DFT results

LDA + Kubo-Greenwood on PBEsol geometries run on tantalum [Im-3m, No. 229], random distribution of interstitial carbon, c = 12.0/100 per lattice site, no phonons, direction-averaged (remark: not checked against measurements) finished: electrical resistivity in the T → 0 limit = 59.5 uOhm cm, ratio of residual resistivity ρ0 to defect content = 5.0 μΩ cm per % of sites
PBEsol + Kubo-Greenwood run on RuAl [Pm-3m], antisite disorder, long-range order parameter 0.51, where 1 is ordered and 0 random, atoms at rest, averaged over directions (remark: not checked against measurements; run without spin, though such a defect may be magnetic) finished: electrical resistivity in the T → 0 limit = 225 uOhm cm